First-principles data

According to DFT (PBEsol), FePtCo<sub>2</sub>Pd<sub>8</sub> (No. 6) has an average distance between Pd and its 12 nearest neighbours of 2.702 Å. According to DFT (r2SCAN), Fe<sub>2</sub>Ni<sub>5</sub>Pd<sub>5</sub> (No. 51) (2 + 2 superlattice) has an average distance between Pd and its 12 nearest neighbours of 2.685 Å.